Calculated properties

| Compound | System | Functional | Remark | Result |
|---|---|---|---|---|
| reaction Rh(CH2CHCHCH2)(Cp)* → Rh(CH2CHCHCH)(Cp)* + H* on Rh(111) precovered with 7.6 CO per nm² | 1.57 nm² cell | optB88-vdW//rev-vdW-DF2 | the same calculation in rev-vdW-DF2 missed its lab check on clean surfaces' barriers; only an estimate, as no saddle converged; it binds differently on the clean surface | transition-state energy relative to that on the clean surface, both referenced to the gas phase 0.50 eV |
| corundum (Al₂O₃) | Y-Mg pair (Y_Al–Mg_Al), charge 0, spin 1/2, about C1 symmetry, nucleus: O with 3 Al at 1.87 to 1.97 Å and 1 Mg at 2.30 Å, with the most spin | DD-PBE0 on HSE06 geometries | - | a_iso(¹⁷O) -57.8 MHz; anisotropic ¹⁷O hyperfine coupling constant b (A∥ = a + 2b) -104 MHz; oxygen-17 quadrupole coupling constant (QCC) -10.8 MHz; Voronoi atomic spin population ρ 0.643 electrons |
| a-In-Zn-O (cation ratio In:Zn = 1:5) | Zn atom (bonded to 4 O; 3.07 Å from the defect) at interstitial H (charge -1; as H on metal; nearest metals Zn at 1.7 Å, Zn at 1.8 Å, Zn at 2.2 Å, Zn at 2.7 Å and Zn at 2.7 Å) | DFT (r2SCAN) | such values missed their lab check; a learned potential made the glass; usually not the lowest form at this charge | ⁶⁷Zn C_Q -6.5 MHz; electric-field-gradient (EFG) asymmetry η 0.82 |
| amorphous In-Zn oxide (In:Zn = 1:3) | random atom, defect-free | HSE06 ΔSCF on r2SCAN geometries | not checked against measurements; a learned potential made the glass | O 1s XPS binding-energy shift from the element's mean in the defect-free film (56-site average) 0.06 eV; shift in O 1s core-electron binding energy (ΔCEBE) from the O average of the film without defects, minimum of 56 sites -0.66 eV; XPS binding-energy shift of O 1s from the oxygen average in the defect-free film (highest value among 56 sites) 0.62 eV; dispersion (1 s.d.) of oxygen 1s core-level shifts among 56 sites 0.30 eV; relative O 1s binding energy (O mean in the defect-free film set to zero), mean across the 13 sites with 2 In + 2 Zn coordination 0.09 eV; relative O 1s binding energy (O mean in the defect-free film set to zero), mean across the 4 sites with 3 In + 1 Zn coordination 0.12 eV |